Q: What does r²SCAN+rVV10 give for Au₂NiIr₂ (No. 166) (at the lattice parameters of Ir₂Cu₂Ni)?
A: The density of states within about 0.2 eV of the Fermi level is 0.778 states/eV per atom.

Task: estimate the revTPSS result for TiMo₂Te₆ (No. 12) (remark: doubtful).
Answer: density of states within about 0.2 eV of the Fermi level 0.408 states/eV per atom

Task: estimate the DFT (LDA) result for Lu₄C₂SSe (No. 187).
Answer: density of states within about 0.2 eV of the Fermi level 0.090 states/eV per atom

Q: What does DFT (r2SCAN) give for Al₃BaSi (No. 107)?
A: The density of states within about 0.2 eV of the Fermi level is 0.311 states/eV per atom, the Drude plasma energy (mean over directions) is 4.283 eV, the Drude plasma energy (in the basal plane) is 4.924 eV, the Drude plasma energy (along c) is 2.555 eV, the resistivity times mean free path, ρλ (mean over directions) is 20.74 10⁻¹⁶ Ω m² and the resistivity times mean free path, ρλ (in the basal plane) is 16.48 10⁻¹⁶ Ω m².

Task: estimate the r²SCAN+rVV10 result for NbIrCo2 (P4/mmm).
Answer: density of states within about 0.2 eV of the Fermi level 0.669 states/eV per atom and mean Fermi velocity 3.486 10⁵ m/s

Task: estimate the r²SCAN+rVV10+SOC result for Au₂IrCd₃ (No. 123).
Answer: density of states within about 0.2 eV of the Fermi level 0.401 states/eV per atom

Q: What does DFT (LDA) give for Zr₂CN (No. 166)?
A: The density of states within about 0.2 eV of the Fermi level is 0.251 states/eV per atom and the mean Fermi velocity is 8.263 10⁵ m/s.

Task: estimate the hybrid DFT (HSE06) result for Ta2HfSi6 (C222).
Answer: density of states within about 0.2 eV of the Fermi level 0.173 states/eV per atom

Task: estimate the rVV10 result for RuNb₅ (No. 123) (uniaxial [100] strain of +1.6%, laterally clamped).
Answer: density of states within about 0.2 eV of the Fermi level 0.855 states/eV per atom, energy relative to the unstrained cell 3.515 meV/atom and uniaxial stress, positive in tension 4.217 GPa

Q: What does PBEsol+SOC give for Ta2Si3C4Ge (I-4m2) (remark: doubtful)?
A: The density of states within about 0.2 eV of the Fermi level is 0.514 states/eV per atom.

Task: estimate the OFR2 result for Al2Cu (C2/c).
Answer: density of states within about 0.2 eV of the Fermi level 0.335 states/eV per atom

Q: What does DFT (PBEsol) give for ZnNiLa₂ (No. 38) (at a pressure of 3 GPa)?
A: The density of states within about 0.2 eV of the Fermi level is 1.050 states/eV per atom and the mean Fermi velocity is 2.533 10⁵ m/s.

Task: estimate the hybrid DFT (HSE06) result for Al₂ZnCa (No. 166).
Answer: density of states within about 0.2 eV of the Fermi level 0.349 states/eV per atom, mean Fermi velocity 7.617 10⁵ m/s, shear modulus (Hill average) 31.57 GPa, Young's modulus (Hill average) 77.30 GPa, elastic constant C11 112.0 GPa and elastic constant C12 25.05 GPa

Task: estimate the rev-vdW-DF2 result for Ti₃SSe₃Te₂ (No. 156).
Answer: density of states within about 0.2 eV of the Fermi level 0.418 states/eV per atom

Q: What does DFT (PBEsol) give for Cu₂Sr₂GeSi (No. 99)?
A: The density of states within about 0.2 eV of the Fermi level is 0.495 states/eV per atom, the shear modulus (Hill average) is 31.94 GPa, the Young's modulus (Hill average) is 78.65 GPa, the elastic constant C11 is 121.8 GPa, the elastic constant C12 is 20.94 GPa and the elastic constant C13 is 32.46 GPa.

Task: estimate the r²SCAN-L result for ZrSi₃CGe₃ (No. 160).
Answer: density of states within about 0.2 eV of the Fermi level 0.068 states/eV per atom

Q: What does SCAN+rVV10 give for ZnPt₂Sc (No. 139)?
A: The density of states within about 0.2 eV of the Fermi level is 0.270 states/eV per atom and the mean Fermi velocity is 8.140 10⁵ m/s.

Task: estimate the DFT (LDA) result for SnGe₃Si (No. 44).
Answer: density of states within about 0.2 eV of the Fermi level 0.043 states/eV per atom

Q: What does DFT (PBEsol) give for HfAl5 (Cmmm) (+2% uniaxial strain along [001])?
A: The density of states within about 0.2 eV of the Fermi level is 0.544 states/eV per atom, the energy relative to the unstrained cell is 1.678 meV/atom and the uniaxial stress, positive in tension is 1.752 GPa.

Q: What does HSEsol+SOC give for GaZn₂AgBa (No. 44)?
A: The density of states within about 0.2 eV of the Fermi level is 0.358 states/eV per atom.

Task: estimate the hybrid DFT (HSE06) result for Ag₃Pt (No. 123).
Answer: density of states within about 0.2 eV of the Fermi level 0.266 states/eV per atom and mean Fermi velocity 12.20 10⁵ m/s

Q: What does r²SCAN+SOC give for HfNb4 (R-3m)?
A: The density of states within about 0.2 eV of the Fermi level is 1.350 states/eV per atom.

Q: What does hybrid DFT (HSE06) give for Bi₄PbSnZnBe (No. 82)?
A: The density of states within about 0.2 eV of the Fermi level is 0.078 states/eV per atom.

Q: What does DFT (LDA) give for NbPtS3Se (P3m1)?
A: The density of states within about 0.2 eV of the Fermi level is 0.727 states/eV per atom.

Task: estimate the DFT (PBEsol) result for Ga₄Pt₂MgSr (No. 38).
Answer: density of states within about 0.2 eV of the Fermi level 0.332 states/eV per atom, shear modulus (Hill average) 36.29 GPa, Young's modulus (Hill average) 94.63 GPa, Poisson's ratio (Hill average) 0.304, longitudinal speed of sound in a polycrystal 3.836 km/s and transverse speed of sound in a polycrystal 2.036 km/s

Task: estimate the DFT (PBEsol) result for Si₅C₂Ge₃ (No. 160).
Answer: density of states within about 0.2 eV of the Fermi level 0.163 states/eV per atom, shear modulus (Hill average) 49.75 GPa, Young's modulus (Hill average) 127.0 GPa, elastic constant C11 133.2 GPa, elastic constant C12 52.77 GPa and elastic constant C13 65.90 GPa

Task: estimate the hybrid DFT (HSE06) result for AlZrAu₂ (No. 123) (at the lattice parameters of Au₂AgAl) (remark: doubtful).
Answer: density of states within about 0.2 eV of the Fermi level 0.526 states/eV per atom and mean Fermi velocity 6.347 10⁵ m/s

Q: What does hybrid DFT (HSE06) give for Mg₂Si (No. 189)?
A: The density of states within about 0.2 eV of the Fermi level is 0.173 states/eV per atom.

Task: estimate the MS-PBEl result for L12 Ni₃Ge (remark: doubtful: the average over energy may be far from the value at the Fermi level itself, and can even change the other way).
Answer: density of states within about 0.2 eV of the Fermi level 0.594 states/eV per atom

Task: estimate the MS2 result for CuAuSrSi₂ (No. 119).
Answer: density of states within about 0.2 eV of the Fermi level 0.305 states/eV per atom

Q: What does DFT (PBEsol) give for CuMg₂Sr (No. 160) (at the lattice parameters of SrMg₂Pt)?
A: The density of states within about 0.2 eV of the Fermi level is 0.650 states/eV per atom, the mean Fermi velocity is 5.504 10⁵ m/s, the Drude plasma energy (mean over directions) is 5.208 eV, the Drude plasma energy (in the basal plane) is 5.743 eV, the Drude plasma energy (along c) is 3.925 eV and the resistivity times mean free path, ρλ (mean over directions) is 12.22 10⁻¹⁶ Ω m².

Task: estimate the LDA (VWN)+SOC result for RhAg (P-3m1) (on the lattice of RhPd).
Answer: density of states within about 0.2 eV of the Fermi level 1.047 states/eV per atom and mean Fermi velocity 3.434 10⁵ m/s